First-principles data

* intermediate in the aqueous oxidation of the Si-H bond of Si(GeH3)3-H (a cluster model of SiGe) by H2O2 with F⁻, 3 further explicit waters, etchant at 1 mol/L, its parts already together, multistep oxidation; at this point: adduct: ωB97M-V/SMD//B3LYP-D4 Si-H Wiberg bond order (bond to the leaving group) 0.90, intrinsic atomic orbital charge on the central Si 0.48 e, intrinsic atomic orbital charge on the leaving H -0.15 e, Si-F Wiberg bond order (new bond) 0.29
* amorphous InGaZnO4 with a low mass density of 5.53 g cm⁻³, O atom (of those within 4 Å) whose 1s level changes most at an O vacancy (charge 0): r²SCAN with half a core hole (remark: such values missed their lab check; a learned potential made the glass; some sites may ionize in a larger cell; some sites include a lasting rearrangement of the glass) onset of the O K-edge absorption (where the cross-section reaches 0.25 Mb, with 1 eV broadening, calibrated to ZnO's measured peak, mean over 32 sites) 531.80 eV, onset of the O K-edge absorption (where the cross-section reaches 0.25 Mb, with 1 eV broadening, calibrated to ZnO's measured peak, lowest of 32 sites) 530.64 eV, onset of the O K-edge absorption (where the cross-section reaches 0.25 Mb, with 1 eV broadening, calibrated to ZnO's measured peak, highest of 32 sites) 532.82 eV, scatter (1σ) of the onset of the O K-edge absorption (over 32 sites) 0.60 eV, onset of the O K-edge absorption (where the cross-section reaches 0.25 Mb, with 1 eV broadening, calibrated to ZnO's measured peak, mean over the 5 sites where it's bonded to 2 Ga and 1 Zn) 532.37 eV, onset of the O K-edge absorption (where the cross-section reaches 0.25 Mb, with 1 eV broadening, calibrated to ZnO's measured peak, mean over the 5 sites where it's bonded to 2 In and 1 Ga) 531.32 eV
* interstitial H in amorphous Sn-Zn-O with an Sn/Zn atomic ratio of 1/1, site-averaged value: HISS (remark: a learned potential made the glass; not checked against measurements) lowest single-hop barrier (charge +1, the proton moves to another O) 0.80 eV
* SiH3SiHSiH3 adsorbed on Co/Si-terminated CoSi(100) precovered with 3.4 CO per nm², 1.17 nm² cell: RPBE//rev-vdW-DF2 (remark: the same calculation in rev-vdW-DF2 missed its lab check on clean surfaces; an adsorbate has partly split) formation energy (against SiH4(g) and H2(g)) -1.56 eV, change in adsorption energy from the clean surface (positive if weaker) 0.60 eV
* rhombohedral BaTiO3 (R3m), Er on Ti's site: r²SCAN with HSE06 band edges (remark: a further charge may be stable; this method missed its lab check) highest stable charge 1 e, lowest stable charge -1 e
* reaction Ru(acac)2(CO)2(g) + Al(CH3)3(g) → RuAl(s) + 9/4 CHCCCH(g) + 6 CO(g) + 37/4 H2(g), acac: acetylacetonate: ωB97M(2) with measured sublimation enthalpies and rev-vdW-DF2's formation energy of the solid (remark: the same calculation in ωB97M-V missed its lab check) reaction enthalpy at 298 K 15.43 eV
* Si0.5Ge0.5(100)-p(2×2) buckled dimers + 13.1 O/nm² (adsorbed on the bare surface), reaction 1/2 O2(g) → O(surface), 1.23 nm² surface cell: RPBE//r²SCAN+rVV10 (remark: r2SCAN+rVV10 missed its lab check on metals; a rebuilt layer, which a real surface needn't reach; one random arrangement of the alloy) mean reaction energy (from zero up to this coverage) -3.57 eV, mean reaction energy (from 9.8 per nm² up to this coverage) -3.62 eV
* α-aluminium oxide (R-3c), yttrium–carbon complex (Y_Al–C_Al), charge +2, spin 1/2, about C1 symmetry, nucleus: Y with 6 O at 2.02 to 2.38 Å, part of the defect, 4.23 Å from the atom with the most spin: DD-PBE0 on HSE06 geometries (remark: the isotropic part lacks core polarization) isotropic ⁸⁹Y hyperfine coupling a -2.38 MHz, axial ⁸⁹Y hyperfine coupling b (A∥ = a + 2b) -0.56 MHz
* adsorbed SiHCl3 on bare Pt(111), intact molecule, surface coverage 0.94 nm^-2: r²SCAN+rVV10 (remark: this method missed its lab check; at best metastable, as a reacted form is lower in r2SCAN+rVV10) adsorption energy (negative if bound) -0.69 eV
* amorphous In-Zn oxide (In:Zn = 1:2), O atom (bonded to 2 In and 1 Zn; to 3 In and 2 Zn without the defect; 3.47 Å from the defect) at an O vacancy holding one H (charge +1; as H on metal; the missing O was bonded to 3 In and 2 Zn; nearest metals Zn at 1.9 Å, In at 2.1 Å, In at 2.5 Å, In at 2.7 Å and Zn at 2.7 Å): r2SCAN (remark: such values missed their lab check; a learned potential made the glass) quadrupole coupling C_Q of ¹⁷O 2.47 MHz, field-gradient asymmetry η 0.68
* gaseous GeCl3(hfac), name: trichloro(hexafluoroacetylacetonato)germane: binary-encounter-Bethe (BEB) theory on Hartree-Fock orbitals with an ωB97M-V threshold (remark: not checked against measurements) electron-impact ionization rate coefficient (Maxwellian electrons, kT = 2 eV) 1.7e-16 m³/s, electron-impact ionization rate coefficient (Maxwellian electrons, kT = 3 eV) 2e-15 m³/s, electron-impact ionization rate coefficient (Maxwellian electrons, kT = 5 eV) 1.8e-14 m³/s, electron-impact ionization rate coefficient (Maxwellian electrons, kT = 10 eV) 1.2e-13 m³/s
* CH2OH adsorbed on Mo(110) precovered with 2.3 (EtCp) per nm², 1.75 nm² cell: optB88-vdW//rev-vdW-DF2 (remark: the same calculation in rev-vdW-DF2 missed its lab check on clean surfaces; the clean surface's cell may differ in width) change in adsorption energy from the clean surface (positive if weaker) 0.32 eV
* ligand redistribution Nb(CH3)3Cl2(g) + BH3(g) → NbH(CH3)2Cl2(g) + BH2CH3(g): ωB97X-D3(BJ) transition-state entropy at 298 K and 1 bar (relative to the separated reactants, singlet path) -143.9 J/(mol K), zero-point contribution to the transition-state enthalpy (relative to the separated reactants, singlet path) 12.4 kJ/mol
* α-cristobalite SiO2 (101) with silanol number α_OH = 4.9 nm⁻² (single silanols), N atom (in C4H13N2O3Si; bonded to 2 C and Si) of the adsorbed product of the step O-SiH(NMe2)2* + O3 → O-Si(NMe2)2(OOOH)* (earlier: SiH(NMe2)3 binds at O-H and loses NMe2 as HNMe2), adsorbed at an areal density of 0.61/nm²: r²SCAN ΔSCF on r²SCAN+rVV10 geometries (remark: not checked against measurements; the product may have lower forms) core-level N 1s binding-energy shift (relative to N bonded to 2 C and Si in gaseous SiH(NMe2)3) 0.56 eV, initial-state part of the N 1s shift (relative to N bonded to 2 C and Si in gaseous SiH(NMe2)3) 1.06 eV, final-state (screening) part of the N 1s shift (relative to N bonded to 2 C and Si in gaseous SiH(NMe2)3) -0.50 eV
* clean GaN(10-10) surface, Si atom (in C2H7Si; bonded to H and 2 C, and to N of the surface) of reacted SiHMe3 (split into C2H7Si (on N) and CH3 (on Ga)), adsorbed at an areal density of 1.01/nm²: r²SCAN ΔSCF on r²SCAN+rVV10 geometries (remark: its lab check passed, but had no case like this; other products may be lower) core-level Si 2p3/2 binding energy (from the vacuum level of the adsorbate-free surface, calibrated to one measured line) 106.06 eV
* rupture of the Si–N linkage upon OH⁻ attack on SiF3–N(SiH3)2 (a molecular model of silicon nitride) in aqueous media, 1 explicit waters beyond the reactants, c(etchant) = 1 mol/L, associative: ωB97M-V/SMD//B3LYP-D4 (remark: this method missed its lab check; with so few waters the barrier may be far off; ωB97M-V's Si-N barriers are far below those from measured etch rates) Gibbs energy barrier at 25 °C (largest rise from the reactants or any minimum reached first) 96.2 kJ/mol, log10 of the Eyring rate per bond in s⁻¹ (25 °C, 1 mol/L of etchant) -4.1
* (001)-oriented SnF4 surface, reaction SnH3* + F* + SiH4(g) → SnH4* + SiH3F(g) at a top Sn atom (originally bonded to 6 F), 1.65 nm² surface cell: HSE06-D3(BJ)//r²SCAN+rVV10 (remark: not checked against measurements; a state may be metastable) reaction energy of the ligand's uptake 0.04 eV
* SiH2I2(ad) → SiHI2(ad) + H(ad) on Ni/Si-terminated NiSi(111) precovered with 6.9 × 10¹⁴ Cl atoms/cm², surface cell area 1.16 nm²: rev-vdW-DF2 Si-H distance in the transition state (breaking bond) 2.33 Å, magnitude of the transition state's imaginary frequency (rigid slab) 200 cm-1, net Bader charge on the adsorbate in the transition state -0.18 e, zero-point correction to the forward barrier -0.07 eV
* Ge–N bond breaking by HF(aq) aided by H3O⁺(aq) at an oxidized germanium nitride surface (cluster model: GeF3-NHGe(OH)3), reactants plus 3 explicit H2O, preformed etchant complex conc. 1 M, associative mechanism: LC-ωPBE-D3(BJ)/SMD//B3LYP-D4 (remark: this method missed its lab check; no saddle was found, so a constrained structure stands in for it) Gibbs energy of the fourth transition state relative to the separated reactants (Ge-N breaks, 25 °C) -6.9 kJ/mol
* non-crystalline HfO2, reaction Hf-O + H2S → Hf-SH + H-O of one molecule with one Hf-O bond, at one 2.08 Å bond picked for a low transition state and for a low product, with the attacked Hf bonded to 6 O, and the leaving O to 3 Hf at angles of 106° and 147° to the bond, before the molecule comes: r²SCAN+rVV10 (remark: a learned potential made the glass) Bader charge of the attacked Hf 2.65 e, Bader charge of the leaving O -1.31 e
* amorphous In-Ga-O with In:Ga = 2:1, O atom (bonded to 3 In; to 2 In and 1 Ga without the defect; 1.81 Å from the defect) at interstitial H (charge -1; as a hydroxyl; nearest metals In at 2.4 Å, In at 2.5 Å, In at 2.5 Å, In at 2.6 Å and Ga at 3.0 Å): LAK on r²SCAN geometries (remark: such values missed their lab check; a learned potential made the glass; metals trap two of the electrons, and in HSE06 such forms are almost never as stable as charge +1; includes a lasting rearrangement of the glass) quadrupole coupling C_Q of ¹⁷O 4.59 MHz
* *CH3CH(CH3)OH → *CH3CH(CH3)O + *H on PF3*-precovered Ru(0001), 2.9 PF3* nm⁻², surface cell area 1.02 nm²: r²SCAN+rVV10//rev-vdW-DF2 (remark: the same calculation in rev-vdW-DF2 missed its lab check on clean surfaces' barriers; any barrier to entering the layer is left out) energy of the transition state relative to the gas-phase reactant -0.41 eV
* wurtzite aluminium nitride, hafnium–gallium complex (Hf_Al–Ga_Al), charge 0, spin 1/2, about C1 symmetry, nucleus: Al with 4 N at 1.87 to 1.90 Å, 5.33 Å from the atom with the most spin: HSE06 (remark: the isotropic part lacks core polarization) isotropic ²⁷Al hyperfine coupling a 25.3 MHz, axial ²⁷Al hyperfine coupling b (A∥ = a + 2b) 1.23 MHz
* the reaction TiBr4* → TiBr3* + Br* on Al-terminated γ-TiAl(110) precovered with 17.5 Al per nm², 1.37 nm² cell: rev-vdW-DF2 (remark: this method missed its lab check on clean surfaces' barriers) activation barrier from the adsorbed reactant 0.16 eV, energy of the transition state relative to the gas-phase reactant -1.54 eV, energy of the transition state less that on the clean surface, both relative to the gas 0.47 eV
* reactant complex of the gas-phase abstraction Ru(CH2CHCHCH2)(PhEt) + Br → Ru(cyclo[C(CHCH3)CHCHCHCHCH])(CH2CHCHCH2) + HBr, doublet; PhEt: ethylbenzene: ωB97X-D3(BJ) entropy at 298 K and 1 bar relative to the separated reactants -85.6 J/(mol K), Ru-Br distance (additional bond between the two reactants) 2.46 Å, Ru-Br Mayer bond order (additional bond between the two reactants) 0.78, total Hirshfeld charge on the first reactant's atoms 0.37 e, net spin population on the first reactant's atoms 0.93
* orthorhombic titanium disilicide (Cmcm), V_Si–He complex, most favorable of the nonequivalent Si sites, He surrounded by 6 Ti and 6 Si atoms: r²SCAN+rVV10 on rescaled r²SCAN geometries (remark: not checked against measurements) binding energy of interstitial He to the vacancy (positive if they attract, without zero-point energy) 2.39 eV, binding energy of interstitial He to the vacancy (positive if they attract, with zero-point energy from r2SCAN) 2.44 eV
* H loss from cyclo[CCHCHCHCH]* to the surface, giving cyclo[CCCHCHCH]* + H*, on Si/Ti-terminated Ti5Si3(0001): harmonic transition-state theory on optB88-vdW//rev-vdW-DF2 (remark: the same calculation in rev-vdW-DF2 missed its lab check on barriers; the program warned about an electronic state) log10 of the forward rate constant in s⁻¹ (200 °C) 10.4, log10 of the forward rate constant in s⁻¹ (300 °C) 10.8, log10 of the forward rate constant in s⁻¹ (400 °C) 11.1, log10 of the backward rate constant in s⁻¹ (300 °C, per site at unit coverages) -3.6
* InMe3 adsorbed on Si(100)-(2×1), with one Br on each dimer atom, intact molecule, surface coverage 0.85 nm^-2: HSE06-D3//r²SCAN+rVV10 (remark: not checked against measurements; at best metastable, as a reacted form is lower in r2SCAN+rVV10) adsorption energy (negative if bound) -0.54 eV
* initially bare Ge(100), with buckled dimers (p(2×2)), then modified (added HF: 3.1 per nm²), recoil ejection of GeF from the surface, kick along the outward normal to the group GeF as a whole, which has 3 Ge-Ge bonds to the surface and whose Ge lies 1.66 Å below the highest atom, 1.28 nm² cell at 0 K, one trajectory after a recoil of 6.811 eV: r²SCAN molecular dynamics gain in potential energy (at 143.8 fs) 4.83 eV, gain in potential energy (at 178.3 fs) 5.17 eV, gain in potential energy (at 215.8 fs) 5.36 eV
* atomic hydrogen on the aluminum/cobalt-terminated (110) face of CoAl precovered with cobalt at 17.6 atoms/nm², surface cell area 0.91 nm²: r²SCAN+rVV10//rev-vdW-DF2 (remark: the same calculation in rev-vdW-DF2 missed its lab check on clean surfaces; the energy of spin polarization is rev-vdW-DF2's; the slab's lower magnetic state isn't used) formation energy (against H2(g)) -0.77 eV
* monoclinic ZrO2 (P21/c), Ga on Zr's site next to Si on Zr's site, charge -1, C1 symmetry, atom: the defect's Si, with 4 O as neighbours: r2SCAN on-site force constant (stiffest axis, with all other atoms held) 44.6 eV/Å², on-site force constant (middle axis, with all other atoms held) 40.4 eV/Å², on-site force constant (softest axis, with all other atoms held) 29.1 eV/Å²
* cubic dicopper oxide (Pn-3m), hydrogen in an interstitial position (H_i), spin-polarized, total moment 0 μB at charge state +1 and 1 μB at charge state 0, not the lowest-energy structure but a metastable one at charge state +1: HSE06 (remark: such values missed their lab check) relaxation energy (charge +1, from the geometry of charge 0) 0.13 eV, Huang Rhys factor (charge +1, from the geometry of charge 0) 5.7, effective phonon energy (charge +1, along the +1/0 configuration coordinate) 17 meV, relaxation energy (charge 0, from the geometry of charge +1) 0.13 eV, Huang Rhys factor (charge 0, from the geometry of charge +1) 6.1, effective phonon energy (charge 0, along the +1/0 configuration coordinate) 17 meV